{"compound": "La₆RuGe₂", "space_group": "P6̄2m", "method": "r2SCAN meta-GGA", "cell volume per atom [Å³ per atom]": 28.5}
{"compound": "CuFeBr₃Cl", "space_group": "P1", "method": "HSE06 hybrid DFT", "largest absolute integrated magnetization in any Fe atomic sphere [μB]": 3.87, "largest absolute integrated magnetization in any Br atomic sphere [μB]": 0.13, "largest absolute integrated magnetization in any Cl atomic sphere [μB]": 0.12}
{"compound": "VMo₂Te₆", "space_group": "C2/m", "method": "r2SCAN+rVV10", "minimum Mo–Te interatomic distance [angstrom]": 2.68, "minimum V–Te interatomic distance [angstrom]": 2.71}
{"compound": "Sc₂RuPdC", "space_group": "P4/mmm", "method": "r2SCAN meta-GGA", "3d-projected electron count per Sc site in the occupied bands": 1.7, "normalized first moment of the occupied Sc 3d projected density of states about EF [eV]": -2.36, "4d-projected electron count per Ru site in the occupied bands": 7.0, "normalized first moment of the occupied Ru 4d projected density of states about EF [eV]": -2.64, "4d-projected electron count per Pd site in the occupied bands": 9.3, "normalized first moment of the occupied Pd 4d projected density of states about EF [eV]": -3.05}
{"compound": "Rb₃ScTa₂O₈", "space_group": "P3̄m1", "method": "HSE06 hybrid DFT", "calculated energy gap [eV]": 5.89}
{"compound": "Sc₃NiIr₂Al₃", "space_group": "P6̄2m", "method": "r2SCAN meta-GGA", "modulus of elasticity in shear [GPa]": 31.3, "Young's modulus [GPa]": 87.4, "Poisson ratio": 0.39, "calculated density [g/cm³]": 7.37, "K [GPa]": 138, "universal anisotropy": 3.1}
{"compound": "La₂MnIr₄P₃", "space_group": "P4̄m2", "method": "r2SCAN meta-GGA", "net magnetization [μB per atom]": 0.00}
{"compound": "PtCrSbO₆", "space_group": "P4₂nm", "method": "r2SCAN+U", "EFG Vzz (Cr) [×10²¹ V/m²]": 1.45, "asymmetry parameter of the electric field gradient at Cr": 0.41, "modulus of the chromium nuclear quadrupole coupling e²Qq/h [MHz]": 5.27, "position of the highest-frequency peak in the chromium NQR spectrum [MHz]": 2.71, "EFG Vzz (Sb) [×10²¹ V/m²]": 5.70, "asymmetry parameter of the electric field gradient at Sb": 0.96}